| Formula | Symmetry | System | Theory | Remark | E_vac − E_F [eV] |
|---|---|---|---|---|---|
| Zr₆VGa₂ | - | slab cut parallel to the (10-10) plane, slab thickness of about 13 Å, indexed in the ordered cell, Ga atoms nearest the surface replaced with Al | optPBE-vdW | - | 3.83 |
| Rh3Cu7 | C2/m | (110) surface, 3.5 Å film | r2SCAN | - | 4.78 |
| uranium sesquinitride (U₂N₃) | P-3m1 | (10-11) slab, 8.3 Å thick | r2SCAN | - | 1.80 |
| BaCa₂Mg | P4/mmm | (1 1 0) slab, 8.3 Å thick | r2SCAN | - | 2.47 |
| Y₃Te₂Se | I4/mmm | (0 0 1) slab, 9.1 Å thick | GAM | doubtful | 3.10 |
| Pd₆Au₃In₂Sb | Immm | (0 0 1) slab, 6.4 Å thick | PBEsol | - | 4.74 |
| AgZnGa | P3m1 | (11-20) slab, 5.8 Å thick | LDA | - | 4.37 |
| PdZrAs₂ | - | slab cut parallel to the (100) plane, slab thickness of about 8 Å, indexed in the ordered cell, Pd atoms nearest the surface replaced with Pt | HSE06 | - | 4.70 |